* InGa₃Al₂As₂Sb₄ in C2: r²SCAN (remark: doubtful: the cell and its end members may not have kept one structure) energy of mixing from In2AlAsSb2 and Ga2AlAsSb2 in the F222 structure 4.343 meV/atom
* InGaAlAsSb2 in C222: r²SCAN (remark: doubtful: the cell and its end members may not have kept one structure) energy of mixing from In2AlAsSb2 and Ga2AlAsSb2 in the F222 structure 10.14 meV/atom